Simulation summary

[transition-state theory on rev-vdW-DF2//r2SCAN+rVV10] a-SiO2 surface with an areal OH density of 4.1 × 10¹⁴ cm⁻², reaction (O)2Si(OEt)2* + H2O → (O)2Si(OH)(OEt)* + EtOH (co-reactant's ligand exchange; following O-H* + Si(OEt)4 → O-Si(OEt)3* + EtOH and then O-H* + O-Si(OEt)3* → (O)2Si(OEt)2* + EtOH; the grafted Si is bonded to two O of the surface), 1.45 nm² cell (remark: r2SCAN+rVV10 missed its lab check on barriers; one patch of a glass that a learned potential made): decadic logarithm of the rate of passage over the barrier (s⁻¹ per empty site) starting from gas at 1 Torr and 100 °C = -7.7, decadic logarithm of the rate of passage over the barrier (s⁻¹ per empty site) starting from gas at 1 Torr and 200 °C = -5.9, decadic logarithm of the rate of passage over the barrier (s⁻¹ per empty site) starting from gas at 1 Torr and 300 °C = -4.8, decadic logarithm of the rate of passage over the barrier (s⁻¹ per empty site) starting from gas at 1 Torr and 400 °C = -4.0, log10(k/s⁻¹) from the adsorbed state at 100 °C = -3.3, log10(k/s⁻¹) from the adsorbed state at 200 °C = -0.4
[transition-state theory on HSE06-D3(BJ)//r2SCAN+rVV10 with a ωB97M-V cluster correction] β-Si3N4(0001), surface coverage 6.0 NH2 nm⁻² and 6.0 NH nm⁻², reaction N-H* + VCl4 → N-VCl3* + HCl (first ligand exchange), 1.50 nm² cell (remark: r2SCAN+rVV10 missed its lab check on barriers; a lower path may exist): decadic logarithm of the rate per available site in 1/s, from the gas phase over the barrier, at 1 Torr and 200 °C = 1.6, decadic logarithm of the rate per available site in 1/s, from the gas phase over the barrier, at 1 Torr and 300 °C = 1.4, decadic logarithm of the rate per available site in 1/s, from the gas phase over the barrier, at 1 Torr and 400 °C = 1.3, log10(k/s⁻¹) from the adsorbed state at 100 °C = 0.5, log10(k/s⁻¹) from the adsorbed state at 200 °C = 3.1, log10(k/s⁻¹) from the adsorbed state at 300 °C = 4.8
[transition-state theory on r2SCAN+rVV10] chlorine-covered germanium (110) surface, reaction GeCl2(g) + Cl* → GeCl3* (insertion in a surface bond) at a surface Ge atom, 1.36 nm² cell (remark: not checked against measurements; includes the strain of a crowded layer): decadic logarithm of the rate per available site in 1/s, from the gas phase over the barrier, at 1 Torr and 300 °C = -5.8, decadic logarithm of the rate per available site in 1/s, from the gas phase over the barrier, at 1 Torr and 400 °C = -4.8, decadic logarithm of the rate per available site in 1/s, from the gas phase over the barrier, at 1 Torr and 500 °C = -4.1, log10(k/s⁻¹) from the adsorbed state at 300 °C = 1.6, log10(k/s⁻¹) from the adsorbed state at 400 °C = 3.1, log10(k/s⁻¹) from the adsorbed state at 500 °C = 4.1
[transition-state theory on rev-vdW-DF2//r2SCAN+rVV10] H-Si(110) surface with each top Si atom singly terminated, etch step (*Si)(*SiH)2SiBr + H2O(g) → (*Si)(*SiH)SiBr(OH) + *SiH2 (H2O breaking the Si-Si chain bond), 1.25 nm² cell (remark: r2SCAN+rVV10 missed its lab check on barriers): log base 10 of the number of barrier crossings per second per open site from the gas at 25 °C and 1 Torr = -32.2, log base 10 of the number of barrier crossings per second per open site from the gas at 250 °C and 1 Torr = -17.4, log base 10 of the number of barrier crossings per second per open site from the gas at 600 °C and 1 Torr = -9.3, log10(k/s⁻¹) for barrier crossing from the adsorbed state at 25 °C = -26.5, log10(k/s⁻¹) for barrier crossing from the adsorbed state at 250 °C = -10.8